DFT results

When the (110) surface of Ti3TaRu4 (space group P4/mmm) (10.9 Å film) is calculated with hybrid DFT (HSE06), the calculated electronic band gap is 0.00 eV.